Compound; Symmetry; System; Functional; Formation energy [eV/atom]
Mn4CoGa; P42/mmc; -; r²SCAN; -0.22
CoAlO3; R3c, #161; -; r²SCAN; -2.31
YZrAsS5; P21, #4; -; r2SCAN+rVV10; -1.45
Ti4Co8Sn3Si; I4/mmm, #139; -; r²SCAN; -0.44
Sm4AsS3; C2/m, #12; -; r²SCAN; -2.21
Zn3O2(CO3); P63/mmc, #194; -; r2SCAN+rVV10; -1.40
BaSr3Ag4Bi4; P-3m1, #164; -; r2SCAN+rVV10; -0.73
Co2In2Si3; P3; -; r²SCAN; -0.23
RhBi2; P-1; -; r2SCAN+rVV10; -0.21
La2Fe3Sn5; Pmma, #51; -; r²SCAN; -0.40
trinickel diarsenide (Ni3As2); P-6m2, #187; -; r2SCAN+rVV10; -0.15
NbGe3; P2221, #17; -; r²SCAN; -0.14
CrFe3NiAl5; P4mm, #99; -; r²SCAN; -0.28
Al3MoSi2O10; Pm, #6; -; r²SCAN; -2.94
copper(II) tantalate (CuTa2O6); P21/c, #14; -; r²SCAN; -2.55
Cu3AlP2; I-42d, #122; -; r2SCAN+rVV10; -0.19
MnCu2; P4/nmm, #129; -; r²SCAN; -0.01
TaFeRuSi; F-43m; -; r²SCAN; -0.42
GaZr3N5; P2/m, #10; -; r²SCAN; -1.40
Au2ZrTiO5; Cm, #8; -; r2SCAN+U; -2.29
In3AsS6; R-3m, #166; -; r2SCAN+rVV10; -0.41
Nb5Ge2; P21/m, #11; without spin polarization; r²SCAN; -0.44
YZrFe2Ir2; Imm2, #44; -; r²SCAN; -0.58
Mn3Fe5B4; Cmmm, #65; -; r²SCAN; -0.23